When ZrTi₂AuN (space group P4/mmm, #123) is calculated with r²SCAN, the Au-site V_zz is 3.18 ×10²¹ V/m², the (V_xx − V_yy)/V_zz at the Au site is 0.00, the size of the Au NMR quadrupolar coupling C_Q is 42.0 MHz and the highest nuclear quadrupole resonance frequency of gold is 21.0 MHz.
When Sr4CoHfO8 (space group Cmmm) is calculated with r²SCAN+U, the antiferromagnetic-to-paramagnetic transition temperature is 3.8 K, the mean-field transition temperature T_MF is 5.2 K, the Weiss temperature is -4.3 K, the total magnon bandwidth W_mag is 3.1 meV, the maximum spin-wave velocity is 2.1 km/s and the slowest spin-wave velocity v_sw is 0.84 km/s.
When orthorhombic Ru₂Ge₃ is calculated with r²SCAN + spin-orbit coupling (remark: The undoped crystal's own electrons and holes change the coefficient by 10 μV/K or more up to 10¹⁸ per cm³ at 600 K and up to 10¹⁹ at 900 K, and the second set's often at heavier doping and lower temperature too. Those values hang on the gap, and on giving electrons and holes the same relaxation time. In the DFT code and without spin-orbit coupling, HSE06 gives these bands a gap of 0.87 eV), the Seebeck coefficient along c at zero doping and T = 900 K is -28 μV/K.
We ran r²SCAN on CuAlGeS₄ (space group I4̄, #82) and found that its rms thermal displacement of Cu atoms parallel to c at 298 K is 0.115 angstrom, its square root of the mean-square displacement (MSD) of Cu along an axis normal to c at 298 K is 0.120 angstrom, its rms thermal displacement of Al atoms parallel to c at 298 K is 0.092 angstrom, its square root of the mean-square displacement (MSD) of Al along an axis normal to c at 298 K is 0.091 angstrom, its rms thermal displacement of Ge atoms parallel to c at 298 K is 0.081 angstrom and its square root of the mean-square displacement (MSD) of Ge along an axis normal to c at 298 K is 0.092 angstrom.
When KBa₂IrO₄ (space group I4/mmm, #139) is calculated with r²SCAN, the Ir-site V_zz is 26.7 ×10²¹ V/m², the (V_xx − V_yy)/V_zz at the Ir site is 0.72, the size of the Ir NMR quadrupolar coupling C_Q is 526 MHz and the highest nuclear quadrupole resonance frequency of iridium is 285 MHz.
When MnN (manganese mononitride) (space group P6₃/mmc, #194) is calculated with r²SCAN, the Bader partial charge averaged over Mn sites is 1.51 e and the Bader partial charge averaged over N sites is -1.51 e.
When K3PbIrO6 (space group R-3c) is calculated with r²SCAN shifted to the HSE06 gap, the α_direct at λ = 589 nm is 13 per μm.
We ran r²SCAN on ZrAuZn (space group P6₃/mmc, #194) and found that its Zr-site V_zz is -0.66 ×10²¹ V/m², its size of the Zr NMR quadrupolar coupling C_Q is 2.79 MHz, its highest nuclear quadrupole resonance frequency of zirconium is 0.838 MHz, its Au-site V_zz is 27.9 ×10²¹ V/m² and its (V_xx − V_yy)/V_zz at the Au site is 0.00.
When CoNi2Ir (space group P2/m) is calculated with r²SCAN, the (V_xx − V_yy)/V_zz at the Co site is 0.30, the Ir-site V_zz is 5.31 ×10²¹ V/m² and the (V_xx − V_yy)/V_zz at the Ir site is 0.43.
We ran r²SCAN on Sc7Te (space group Cmcm) and found that its Te-site V_zz is -13.9 ×10²¹ V/m² and its (V_xx − V_yy)/V_zz at the Te site is 0.69.
We ran r²SCAN with HSE06 band edges on an O_F center in ordered Ba₀.₂₅Sr₀.₇₅F₂ (space group Pm3̄m, #221) (at the allowed chemical potentials that minimize its formation energy) and found that its defect formation energy of the +3 charge state for E_F at the valence band edge is -0.33 eV and its defect formation energy of the +1 charge state for E_F at the valence band edge is -0.45 eV.
When holes in Sr2CaTe3 (space group P-3m1) is calculated with r²SCAN + spin-orbit coupling, the Seebeck coefficient S at room temperature and doping concentration 1e+21 cm⁻³ is 23 μV/K.